Calculated properties

Crystal & Symmetry & System & Method & Quadrupole coupling eQVzz/h of ⁶⁹Ga [MHz] & Net spin on the atom (in its Voronoi cell) [electrons] \\
\hline
wurtzite GaN & P63mc & Mn on Ga's site next to P on N's site, charge 0, spin 2, about C3v symmetry, nucleus: Ga with 4 N at 1.94 to 2.01 Å, 4.65 Å from the atom with the most spin & r²SCAN on HSE06 geometries & 12.2 & 0.001 \\